Calculated properties

| Compound | Symmetry | Case | Functional | Closest arsenic–phosphorus distance, charge state +2 [Å] | Magnitude of the As displacement from its lattice site for defect charge +2 [Å] | Closest arsenic–phosphorus distance, charge state -1 [Å] | Magnitude of the As displacement from its lattice site for defect charge -1 [Å] |
|---|---|---|---|---|---|---|---|
| Ga3AlP4 | P-43m, #215 | As substitutional on Al, atomically ordered alloy | HSE06 | 2.34 | 0.01 | 2.38 | 0.99 |